tetragonal AgGa3As2S2 (space group P-4m2) by PET-MAD-S 1.6 (machine-learned potential) -> energy of formation -0.51 eV per atom